First-principles data

[DD-RSH-CAM] ordered In0.125Al0.875N (space group Cm), oxygen interstitial, ordered alloy (remark: a lower state may be missing; a charge may not be stable; this method missed its lab check): (2+/+) double donor level above the valence band = 0.19 eV, (2+/+) double donor level below the conduction band = 5.03 eV
[r2SCAN with HSE06 band edges] rhombohedral YOF (space group R-3m), interstitial W (remark: a lower state may be missing; an unsure finite-size correction; such peaks were too low in GaN): peak photon energy emitted if electron capture by the +3 charge state is radiative = 3.33 eV
[harmonic transition-state theory on RPBE//rev-vdW-DF2] the reaction RuO(acac)* → Ru(acac)* + O* on Ru(10-11), acac: acetylacetonate: log10 of the forward rate constant in s⁻¹ at 200 °C = 10.3, log10 of the forward rate constant in s⁻¹ at 300 °C = 10.8, log10 of the forward rate constant in s⁻¹ at 400 °C = 11.1
[r²SCAN] c-elemental silicon, complex of carbon at a substitutional site and the copper interstitial, N↑ − N↓ equivalent to 1 μB at q = 0 and 0 μB at q = -1, higher-lying local minimum at q = 0 (remark: one charge is never the lowest (negative U); the pair isn't bound at some charges; this method missed its lab check): (0/-) acceptor level above the valence band = 0.54 eV, (0/-) acceptor level below the conduction band = 0.23 eV
[HSE06] carbon (space group Fd-3m), lattice vacancy, spin magnetic moments of 3 and 2 μB in charge states -1 and -2, respectively (remark: such energies were too low in their lab check): vertical optical emission energy, conduction band to defect, charge -1 before capture = 0.41 eV, vertical optical transition energy for electron ionization at q = -2 = 0.60 eV, photon energy of vertical emission on hole capture at charge -2, if radiative = 4.69 eV, vertical optical ionization energy, hole to the valence band, initial charge state -1 = 4.88 eV
[HISS] beta-Ga2O3 (space group C2/m), interstitial C, net spin 0 μB at charge +2 and 1 μB at charge +1 (remark: one charge is never the lowest (negative U)): ΔQ (+2/+1) = 2.38 amu^½ Å, largest atomic displacement between the +2 and +1 charge states = 0.15 Å
[HSE06] monoclinic zirconium(IV) oxide, nitrogen interstitial, charge -2, spin 1/2, about C1 symmetry, nucleus: N with 3 Zr at 2.12 to 2.18 Å and 2 O at 2.20 to 2.42 Å, part of the defect and with the most spin (remark: this charge is never the stable one): ¹⁴N isotropic hyperfine coupling constant = 20.3 MHz, ¹⁴N anisotropic hyperfine constant b (A∥ = a + 2b) = 34.6 MHz, ¹⁴N nuclear quadrupole coupling constant = 5.00 MHz, asymmetry parameter of the electric-field-gradient (EFG) tensor = 0.22, atomic spin population (Voronoi partitioning) = 0.750 electrons, local s-channel spin population (PAW-sphere projection) = 0.017 electrons
[ωB97M-V//r2SCAN+rVV10] methylated amorphous SiO2 (a model of SiOCH), with 2.8 Si-CH3 and 1.4 OH per nm², reaction OH* + BuPO3H2 → O2P(OH)Bu* + H2O (BuPO3H2 = butylphosphonic acid), 1.45 nm² cell (remark: r2SCAN+rVV10 missed its lab check on barriers; one patch of a glass that a learned potential made; the slab may have a lower form): reaction barrier from the adsorbed state = 0.78 eV, saddle-point energy relative to the isolated reactants = -0.51 eV
[r2SCAN + Boltzmann transport] MnP-type RhSi(010) with one adsorbed N atom per cell, 142 Å² surface cell (remark: this method missed its lab check on pure metals): fraction of drift momentum lost in surface scattering, 1 - p (0 if specular) = 0.865, surface-scattering contribution to the resistivity–thickness product per surface, thick-film limit, averaged over current directions = 172.27 μΩ cm nm, (ρ − ρ_bulk)·d per surface of a thick film, current parallel to [100] = 295.80 μΩ cm nm, (ρ − ρ_bulk)·d per surface of a thick film, current parallel to [001] = 49.58 μΩ cm nm, defect cross-section for diffuse scattering = 19.0 Å², Δ(ρd) at 1 defect/nm², relative to the clean surface = 37.75 μΩ cm nm
[LAK on r2SCAN geometries] amorphous InGaZnO4 cooled from the melt at 3 K/ps, O atom (bonded to 2 In, 1 Ga and 1 Zn at 1.96 to 2.26 Å), non-defective cell, melt-quench realization 5 (remark: such values missed their lab check; a learned potential made the glass; the sign means little, as η is near 1): oxygen-17 quadrupolar coupling C_Q = -1.94 MHz
[ωB97X-D3(BJ)] transition state of the gas-phase ligand exchange Ir(EtCp)(chd) + AlH3 → IrH(chd) + AlH2(EtCp), singlet path, step 1 of 2; chd: 1,3-cyclohexadiene: unsigned imaginary frequency ν_i = 339 cm^-1, length of the additional Ir-Al bond between the two reactants = 3.04 Å, Ir-Al Mayer bond order (extra bond between the reactants) = 0.16, Hirshfeld charge of the first reactant fragment = 0.27 e
[r²SCAN] Al atom inserted into amorphous Ta2N, initially placed in the largest voids and relaxed, averaged over sites (remark: a learned potential made the glass): net Bader charge on Al at the saddle point of the lowest-barrier jump = 1.67 e, Bader volume of Al at the transition state of the easiest hop = 7.7 Å³, magnetic moment of Al at the saddle point of the lowest-barrier hop = 0.0 Bohr magnetons, first-neighbor distance of Al at the saddle of the hop with the lowest activation energy = 2.00 Å
[r2SCAN+rVV10 on rev-vdW-DF2 geometries] bare wurtzite ZnO(10-10), ordered monolayer of the phosphonic acid C12H27O3P (R-PO(OH)2 → RPO3H* + H*, R = dodecyl, H* on a surface anion), molecular coverage 2.39 nm⁻², 2 per periodic cell (remark: this kind of calculation missed its lab check; such changes were mostly too negative): coating-induced vacuum level shift without band bending = -0.39 eV
[scalar-relativistic r2SCAN] an isolated pair of neutral Zr and Ag atoms, lowest electronic state found, the interaction energy over the bare nuclei's repulsion (remark: not checked against measurements): screening function φ(0.7 Å) = 0.0240, screening function φ(0.8 Å) = 0.0163, screening function φ(0.9 Å) = 0.0109, screening function φ(1 Å) = 0.00745
[HSE06] CuZr5Sb3 (space group P6_3/mcm), crystal structure from r2SCAN: ballistic-limit conductance per cross-sectional area, current crossing the (0001) plane = 0.460 ×10¹⁵ S/m², ballistic-limit conductance per cross-sectional area, current crossing the (10-10) plane = 0.215 ×10¹⁵ S/m², ballistic-limit conductance per cross-sectional area, current crossing the (11-20) plane = 0.219 ×10¹⁵ S/m², ballistic-limit conductance per cross-sectional area, current crossing the (10-11) plane = 0.394 ×10¹⁵ S/m²
[ωB97M-V//r2SCAN+rVV10 with a CCSD(T) cluster correction] β-Si3N4(0001) surface with 6.0 NH2/nm² and 6.0 NH/nm², reaction N-SiH(NMe2)2* + H → N-Si(NMe2)2* + H2 (hydrogen abstraction by a radical; following N-H* + SiH(NMe2)3 → N-SiH(NMe2)2* + HNMe2; the grafted Si is bonded to one NH of the surface), lateral cell area of 1.50 nm² (remark: not checked against measurements): reaction energy from separated reactants to separated products = -0.40 eV, ΔE_rxn from the separated reactants to the adsorbed products, prior to desorption = -0.46 eV, E_des of the gaseous product = 0.06 eV